[HISS] near-interface Si-O bond in monoclinic HfO2(001) on a-SiO2, 0.6 Å into the amorphous SiO2 from interface 1, total charge 0, reaction: Si-O + a free H atom → Si• + H-O (remark: one path at one site in one model; the bonds that change differ from those named; not checked against measurements): energy of reaction (final minus initial state) = 0.22 eV
[r2SCAN+rVV10] regular Al–Sn bond near the a-Al2O3/SnO(001) interface, 0.7 Å into the SnO from interface 1, total charge 0, reaction: Al-Sn + HF → Al-F + H-Sn (remark: one path at one site in one model; may include a change elsewhere in the stack; the end differs between HSE06 and r2SCAN; not checked against measurements): energy of reaction (final minus initial state) = 0.03 eV
[r2SCAN] near-interface Si dangling bond with two Si and one O back-bonds at SiO2 on Si-strained Si0.75Ge0.25(001), 0.7 Å into the Si0.75Ge0.25 from interface 2, total charge 0, reaction: Si-F → bare Si + F in a nearby bond (remark: one path at one site in one model; not checked against measurements): energy of reaction (final minus initial state) = 2.08 eV
[RPBE] regular Al-O bond near the interface of an amorphous Al2O3 film on monolayer MoS2, 2.1 Å into the amorphous Al2O3 from interface 1, total charge 0, reaction: among the atoms of Al-O + HF, a step that breaks Al-O, Al-O, Al-O and O-H and forms Al-O, Al-O and O-H (remark: one path at one site in one model; may include a change elsewhere in the stack; not checked against measurements): energy of reaction (final minus initial state) = -0.31 eV
[RPBE] normal Hf-O bond at the orthorhombic Hf0.5Zr0.5O2(100)/amorphous Al2O3 interface, 0.0 Å into the amorphous Al2O3 from interface 1, total charge 0, reaction: among the atoms of Hf-O + H2O, a step that breaks Al-O, Al-O, Al-O and O-H and forms Zr-O, Hf-O, Al-O, Al-O, Al-O and O-H (remark: one path at one site in one model; not checked against measurements): energy of reaction (final minus initial state) = 0.36 eV
[HISS] normal Si-O bond near the interface of HfO2/SiO2 on Si0.75Ge0.25(001) strained to the lattice constant of Si, 0.5 Å into the amorphous SiO2 from interface 1, the upper (001) face of Si0.75Ge0.25 against SiO2, total charge 0, reaction: Si-O + NH3 → Si-NH2 + H-O (remark: one path at one site in one model; the molecule starts bonded to another atom; may include a change elsewhere in the stack; the products have a lower arrangement; not checked against measurements): energy of reaction (final minus initial state) = 2.44 eV
[r2SCAN] Ge3≡Ge• dangling bond near the HfO2/Ge(001) interface, 0.7 Å into the Ge from interface 2, the lower (001) face of Ge against HfO2, total charge 0, reaction: among the atoms of Ge• + HCl, a step that breaks Ge-Ge, Hf-O and O-H and forms Ge-H and Hf-Cl (remark: one path at one site in one model; the start was held apart, and is no minimum; the end is hardly a minimum; the products have a lower arrangement; not checked against measurements): energy of reaction (final minus initial state) = 1.90 eV
[HISS] O₂Si-back-bonded Si dangling bond near the SiO2/Si(110) interface, 1.4 Å into the amorphous SiO2 from interface 1, total charge 0, reaction: Si-Cl + H2O → Si-OH + HCl (remark: one path at one site in one model; not checked against measurements): energy of reaction (final minus initial state) = -0.01 eV
[r2SCAN] DB_As (back bonds to two Ga) near the interface between Al₂O₃ and (001)-oriented GaAs with As termination, 0.7 Å into the GaAs from interface 1, the upper As-terminated (001) face of GaAs against Al2O3, total charge 0, reaction: As-H + H′2 → As-H′ + HH′ (remark: one path at one site in one model; an end point may not be fully relaxed; the path dips below its end; not checked against measurements): energy of reaction (final minus initial state) = -0.06 eV
[r2SCAN+rVV10] non-defective Ga–O bond near the interface of amorphous SiO2 on the β-Ga2O3(-201) surface, 0.0 Å into the β-Ga2O3 from interface 1, total charge 0, reaction: Ga-O + HF → Ga-F + H-O (remark: one path at one site in one model; may include a change elsewhere in the stack; not checked against measurements): energy of reaction (final minus initial state) = 0.11 eV
[r2SCAN+rVV10] near-interface Si dangling bond backed by three C, Al2O3 on 4H-SiC(0001), 0.8 Å into the 4H-SiC from interface 1, the Si face, (0001), of 4H-SiC against Al2O3, total charge 0, reaction: Si• + NH3 → Si-NH2 + H (remark: one path at one site in one model; an end point may not be fully relaxed; the path dips below its start; not checked against measurements): energy of reaction (final minus initial state) = -0.62 eV